First-principles data

formula & space group & method & remark & formation energy [eV/atom] \\
\hline
LaCoSi$_3$ & I4mm & WC & doubtful: it includes the strain energy of another functional's geometry & -0.75 \\
Pb$_2$HgSSe$_2$ & P3m1 & r2SCAN+SOC & - & -0.33 \\
Sc2CdGa3 & P3m1 & HSE & - & -0.52 \\
NaSbTe2 & R-3m & PET-OMAD-S+D3(BJ) (machine-learned potential) & - & -0.42 \\
CaY$_2$P & R-3m & TPSS & - & -0.80 \\
MgScAgNi & F-43m & HSE & - & -0.25 \\
MoRh & P2$_1$/m & GGA-PBEsol & doubtful: it relaxed to a cell whose proportions differ from the given one's by over 8% & -0.22 \\
CdHg$_4$Te$_5$ & I-4m2 & PET-MAD-S 1.6 (machine-learned potential) & - & -0.29 \\